La2AuZnAg2 (Cm); hybrid DFT (HSE06) (remark: doubtful: the cell and its end members may not have kept one structure); excess enthalpy over a mechanical mixture of Pmm2 La<sub>2</sub>AuAg<sub>3</sub> and Pmm2 La<sub>2</sub>AuZn<sub>3</sub>: -9.961 meV/atom